LDA gives HfO2 (polar orthorhombic Pca2₁) doped with Ca on 3.12% of the cation sublattice and charge-balanced by vacancies on 1.56% of O sites (zero stress, single Hf31CaO63 SQS, homogeneous polarization switching via Pbcm, O ions crossing the cation planes) (remark: the same calculation in r2SCAN+rVV10 missed its lab check; real films switch at far lower fields) an intrinsic coercive field from the maximum slope of the switching path, forward of 19.1 MV/cm and an intrinsic switching field from the maximum slope of the energy path, backward of 19.1 MV/cm.

DD-r2SCAN + one-dimensional multiphonon theory with HSE06 coupling gives interstitial H next to interstitial H in alpha-quartz SiO2 in P3221 (net spin 1 μB at charge -1 and 0 μB at charge -2) (remark: one charge is never the lowest (negative U); the pair isn't bound at some charges; one vibration describes it poorly; the repulsion is overstated; depends on where the coupling is taken; such values missed their lab check badly, and real capture can be far faster) an electron capture cross-section σ_n at 300 K via direct multiphonon emission, defect charge q = -1 before capture of 3.3e-20 cm².

r2SCAN+rVV10 gives a P4mm PbTiO3(001) slab between two RuO2-terminated SrRuO3(001) electrodes held at the same potential (t_FE = 17 cation layers, PbO-terminated, film strain ε_xx = ε_yy = -2%, cubic perovskite SrRuO3 strained to the FE lattice, sharp interfaces, single domain) (remark: not checked against measurements; sensitive to spin; carriers spilled into the film in r2SCAN+rVV10, so barriers and fields reflect a pinned band edge, not the interface) an electric field in the film perpendicular to the interfaces (positive in the polarisation direction) of -5.4 MV/cm.

B2GP-PLYP-D3(BJ)//ωB97X-D3(BJ) gives dissociative electron ionisation of an isolated CH2OH molecule into CH2⁺, neutral OH and 2 outgoing electrons (parent molecule: hydroxymethyl radical) (remark: not checked against measurements) a reaction threshold energy from thermochemistry at 0 K of 14.73 eV.

ωB97M-V//PBE0-D3(BJ) gives gaseous Mo(Me-amd)3 (Me-amd: N,N'-dimethylacetamidinato) an energy of the doublet relative to the quartet of 60.5 kJ/mol.

rev-vdW-DF2 predicts that MoO2Cl2 adsorbed on Mo(110) with an Cl precoverage of 8.0 nm⁻² (1.12 nm² of surface per periodic cell) (remark: the layer rearranges into a higher form than its reference, and a lower one may exist) has a net Bader charge of the adsorbate of -2.11 e, a Δφ on adsorption of 0.59 eV and an upper end of the adsorbate's harmonic vibrational spectrum of 564 1/cm.

HISS predicts that a Si dangling bond (backed by one Ge, one O and one Si) near the interface of HfO2/SiO2 on Si0.5Ge0.5(001) strained to Si (0.4 Å into the Si0.5Ge0.5 from interface 4, the lower (001) face of Si0.5Ge0.5 against SiO2, total charge +1, reaction: Si-H + H on an anion → bare Si + H2) (remark: one path at one site in one model; the same calculation in HSE06 missed its lab check) has a saddle-point energy referenced to the lone neutral dangling bond, a free H2 molecule and a hole at the Si0.5Ge0.5 VBM of 0.70 eV and a FS energy vs. bare neutral DB, H2(g) and a hole at the Si0.5Ge0.5 VB edge of -0.08 eV.

r2SCAN predicts that the point defect Cr_i in CuAu-type In0.5Ga0.5As (ordered alloy, at the energy minimum of the migration path) (remark: a rival form or path lies close; not checked against measurements) has a relaxation volume for q = +1, E_F at the VBM of 14.9 Å³ and a relaxation volume in charge state +1 with the Fermi level at the conduction band minimum of 30.2 Å³.

transition-state theory on optB88-vdW//r2SCAN+rVV10 gives TaCl5 adsorbed on pristine Ru(0001) (surface cell area 1.01 nm², p = 10 Pa) (remark: not checked against measurements) a log₁₀ of the equilibrium fractional surface coverage of the undissociated molecule at 250 °C, reactions excluded of 0.0.

r2SCAN+rVV10 predicts that a free-standing (010) film of 4 cation layers cut from polar orthorhombic (Pmn21) HfO2 (indexed on a 3.4 × 5.1 × 3.8 Å cell, bare) (remark: not checked against measurements) has a surface energy (mean of both faces) of 1.3 J/m^2, a relative energy ΔE referenced to monoclinic P21/c bulk of 632.7 meV per cation, a bulk energy of the parent phase with respect to monoclinic P21/c bulk of 109.9 meV per cation and an absolute vacuum-level difference between the two surfaces of 0.00 eV.

HSE06 predicts that the point defect Cd_In in indium(III) phosphide (charge state -1) has a distance between Cd and its 4 nearest P neighbours of 2.56 Å and a stretching force constant between cadmium and each of its 4 nearest phosphorus atoms of 4.2 eV/Å².

PBEsol on HSE06 geometries gives Sb on N's site in wurtzite GaN in P63mc (charge +1, spin 1/2, about C1 symmetry, nucleus: Ga with 3 N at 1.89 to 1.91 Å and 1 Sb at 2.48 Å, 2.48 Å from the atom with the most spin) (remark: the isotropic part lacks core polarization) an A_iso(⁶⁹Ga) of -17.4 MHz and a b(⁶⁹Ga) (axial hf term, A∥ = a + 2b) of 36.1 MHz.

r2SCAN+rVV10//rev-vdW-DF2 predicts that the reaction Ta((CH3)3CN)(NH3)* → Ta(NH3)* + (CH3)3CN* on N-terminated ε-TaN(10-11) (remark: the same calculation in rev-vdW-DF2 missed its lab check; the saddle has no imaginary mode on a rigid slab) has an E_TS − E_IS, with the adsorbed reactant as initial state of 0.95 eV.

r2SCAN predicts that an O atom (bonded to 2 In and 2 Ga; to 2 In and 1 Ga without the defect; 3.41 Å from the defect) at interstitial H (charge -1; as a hydroxyl; nearest metals In at 2.4 Å, In at 2.5 Å, Ga at 2.8 Å, In at 2.9 Å and In at 3.0 Å) in indium gallium oxide (amorphous, 1 In per 1 Ga) (remark: such values missed their lab check; a learned potential made the glass; it may ionize in a larger cell; metals trap two of the electrons, and in HSE06 such forms are almost never as stable as charge +1; includes a lasting rearrangement of the glass) has a C_Q(¹⁷O) of 1.69 MHz and an EFG tensor asymmetry of 0.53.

CCSD(T)//ωB97X-D3(BJ) predicts that the gas-phase ion-pair dissociation e⁻ + ZrH2Cl → ZrH2⁺ + Cl⁻ + e⁻ (remark: not checked against measurements; a structure keeps a stray imaginary mode) has a reaction threshold energy from thermochemistry at 0 K of 8.84 eV.

collision-limit rate theory on ωB97M-V//ωB97X-D3(BJ) gives ScBr3 + AlH3 → ScHBr2 + AlH2Br (gas-phase ligand exchange) (remark: not checked against measurements; no saddle was found, and the real rate may be far lower; the pair may be trapped as a complex) a log10 k_∞ at 100 °C (upper limit, k_∞ in cm³ molecule⁻¹ s⁻¹) of -15.4, a log10 k_∞ at 200 °C (upper limit, k_∞ in cm³ molecule⁻¹ s⁻¹) of -13.7, a log10 k_∞ at 300 °C (upper limit, k_∞ in cm³ molecule⁻¹ s⁻¹) of -12.6 and a log10 k_∞ at 400 °C (upper limit, k_∞ in cm³ molecule⁻¹ s⁻¹) of -11.8.

DD-PBE0 on r2SCAN geometries gives an extra Cu atom in amorphous Zn2SiO4 (charge -1, Fermi level at mid-gap, mean over cells' lowest sites) (remark: not checked against measurements; a learned potential made the glass) a solution energy relative to a free Cu atom of 0.23 eV.

PBEsol + Boltzmann transport with electron-phonon scattering gives CrB-type vanadium monoboride in No. 63 (axis convention c < a < b) (remark: the same calculation in r2SCAN missed its lab check on Hall coefficients for a constant mean free path) a weak-field ordinary Hall coefficient at 295 K with the magnetic field along the a axis of -6.47 ×10⁻¹⁰ m³/C, an ordinary Hall effect (OHE) coefficient in a weak b-axis magnetic field at 295 K (negative for electrons) of -1.66 ×10⁻¹⁰ m³/C, an initial slope dρ_H/dB of the ordinary Hall resistivity at 295 K for B ∥ c (negative if electron-like) of -8.01 ×10⁻¹⁰ m³/C, an ordinary Hall coefficient R_0 in the weak-field limit at 295 K, averaged over directions (negative for electron-like carriers) of -5.38 ×10⁻¹⁰ m³/C and a Hall mobility μ_H limited by electron-phonon scattering (T = 295 K, from orientationally averaged quantities) of 61 cm²/Vs.

LAK on r2SCAN geometries gives an O atom (neighbours Ga at 1.84 Å (which has 4 O), Zn at 1.86 Å (3 O), Zn at 1.95 Å (4 O); 3.68 Å from the defect) at an O vacancy holding one H (charge 0; as H on metal; the missing O was bonded to 1 In, 1 Ga and 2 Zn; nearest metals Ga at 1.8 Å, Zn at 2.3 Å, In at 2.5 Å, Zn at 2.5 Å and Ga at 3.4 Å) in a-In–Ga–Zn–O with cation ratio In:Ga:Zn = 1:1:2 (remark: a learned potential made the glass; this form is never the stable one in HSE06) a s-projected atomic spin population (PAW sphere) of 0.005 electrons and a p-orbital spin population in the atom's PAW sphere of 0.074 electrons.

HSE06 gives the point defect As_Ga in gallium(III) phosphide (each chemical potential set to the energy per atom of the pure element) (remark: not checked against measurements) a formation energy ΔE_f with the Fermi level at the center of the bandgap of 2.96 eV, a ground-state defect charge for E_F − E_V = E_g/2 of 1 e, a formation energy at the VBM for charge state +2 of 1.11 eV, a formation energy at the VBM for charge state +1 of 1.83 eV, a formation energy at the VBM for charge state 0 of 2.96 eV and a formation energy at the VBM for charge state -1 of 5.12 eV.

B2GP-PLYP-D3(BJ)//ωB97X-D3(BJ) gives gaseous Se(SiH3)2 (name: bis(silyl)selenium) (remark: not checked against measurements; the ion is at best metastable) an electron affinity (adiabatic) of -0.07 eV and a vertical electron detachment energy of the anion of 1.78 eV.

r2SCAN+rVV10 predicts that an adatom of Bi on free-standing monolayer 1T-PtSe2 has a charge state with the lowest formation energy at midgap E_F of 0.00 e.

rev-vdW-DF2 predicts that Al(N(CH3)2)I adsorbed on Al/Sc-terminated Al3Sc(111) has a net Bader charge of the adsorbate of -0.30 e, a ΔΦ_ads at an area of 1.16 nm² per adsorbate of 0.08 eV and an upper end of the adsorbate's harmonic vibrational spectrum of 2975 1/cm.

HSE06//r2SCAN+rVV10 gives HF-dosed hydroxylated m-ZrO2(-111), 4.5 bridging OH/nm² before dosing and 6.0 HF/nm² adsorbed (simulation cell with a 1.33 nm² cross-section parallel to the surface) (remark: a rebuilt layer, which a real surface needn't reach) a vacuum level offset between the modified and unmodified surfaces (modified minus unmodified), referenced to the bulk-like region of the slab of 0.31 eV.